trigonal TiSeS (P-3m1), neutral Se vacancy defect, 24-atom cell, μi = μi(pure element) | PET-OMat-S (machine-learned potential) (remark: doubtful: it includes the strain energy of another functional's geometry) | formation energy 2.10 eV
Co2NiSi6 (I4/mmm) | GGA-PBE | formation energy -0.46 eV per atom